Simulation summary

Rb2SrCaAsP (space group Pm), -1.5% uniaxial strain along [100] by DFT (r2SCAN) → hole conductivity effective mass (directional harmonic mean) 1.070 m₀, strain energy per atom 0.725 meV/atom, uniaxial stress (+ tensile, − compressive) -0.404 GPa
ordered Ge0.4Si0.6 (space group Imma, orthorhombic), (010) in-plane biaxial strain of +1% by DFT (PBEsol) (remark: doubtful: the gap is so narrow that the bands may be inverted) → hole conductivity effective mass (directional harmonic mean) 0.148 m₀
Mg2Hg2S3Se (space group R3m, rhombohedral) by DFT (r2SCAN) → hole conductivity effective mass (directional harmonic mean) 0.296 m₀, 50th-percentile optical transition energy 5.412 eV
Ca2CdO3 (space group P-3m1, trigonal), lattice fixed to that of Ca2MgO3 by DFT (LDA) → hole conductivity effective mass (directional harmonic mean) 0.753 m₀
BaHfSb2O8 (space group C2/m, monoclinic), under biaxial strain of +1.5% in the (001) plane, other dimensions fixed by DFT (r2SCAN) (remark: doubtful) → hole conductivity effective mass (directional harmonic mean) 3.736 m₀
YGaI2Cl2 (space group P-1, triclinic), (001) in-plane biaxial strain of -1% by r²SCAN+rVV10 → hole conductivity effective mass (directional harmonic mean) 0.749 m₀, strain energy per atom 0.605 meV/atom, average in-plane stress (tensile positive) -0.250 GPa
Sr5Ge3O8 (space group I4mm, tetragonal) by mBJ → hole conductivity effective mass (directional harmonic mean) 1.076 m₀, 50th-percentile optical transition energy 7.091 eV
PbCaSn2O6 (space group P4/mmm) by SCAN+rVV10 (remark: doubtful) → hole conductivity effective mass (directional harmonic mean) 1.418 m₀
LaY4AlO9 (space group Cm, monoclinic) by DFT (PBEsol) (remark: doubtful) → hole conductivity effective mass (directional harmonic mean) 1.820 m₀
ScGaInYN4 (space group Pm, monoclinic) by DFT (r2SCAN) → hole conductivity effective mass (directional harmonic mean) 0.866 m₀, G_H 46.71 GPa, Young's modulus (Voigt–Reuss–Hill average) 126.1 GPa, ν_H 0.349, longitudinal sound velocity v_l (polycrystalline) 6.203 km s⁻¹
BaSrYFeO6 (space group F-43m, cubic) by WC (remark: doubtful: the gap is so narrow that the bands may be inverted) → hole conductivity effective mass (directional harmonic mean) 1.325 m₀
La2Y3ScSe9 (space group P3m1, trigonal) by DFT (PBEsol) → hole conductivity effective mass (directional harmonic mean) 0.350 m₀
tetragonal scheelite BiVO4 (space group I41/a), +1.6% biaxial strain in the (001) plane, other dimensions held by r²SCAN+SOC → hole conductivity effective mass (directional harmonic mean) 1.180 m₀, strain energy per atom 6.485 meV/atom, average in-plane stress (tensile positive) 4.897 GPa
CHN5O3 (space group Cc, monoclinic), [001] axis strained uniaxially by -1.6% by HSE06+D3 (remark: doubtful) → hole conductivity effective mass (directional harmonic mean) 4.669 m₀
Mg4HgPbSe4Te2 (space group Cm, monoclinic) by DFT (r2SCAN) → hole conductivity effective mass (directional harmonic mean) 1.028 m₀
Cs2PdSe2 (space group Immm, orthorhombic) by DFT (r2SCAN) → hole conductivity effective mass (directional harmonic mean) 1.220 m₀